Q: What does r2SCAN+rVV10//rev-vdW-DF2 give for CNH on Si/Ti-terminated Ti5Si3(0001) (remark: the same calculation in rev-vdW-DF2 missed its lab check; run without spin, with rev-vdW-DF2's change with spin added; the program warned about an electronic state)?
A: The E_form (ref. CH4(g), NH3(g), H2(g)) is 0.33 eV.

Task: estimate the r2SCAN+rVV10//rev-vdW-DF2 result for CH3NC adsorbed on Ni(111) (remark: the same calculation in rev-vdW-DF2 missed its lab check).
Answer: E_form (ref. CH4(g), NH3(g), H2(g)) 2.66 eV